PdGeS (space group Pca21) by DFT (r2SCAN) => elastic constant C44 48.9 GPa, elastic constant C55 52.9 GPa, elastic constant C66 50.6 GPa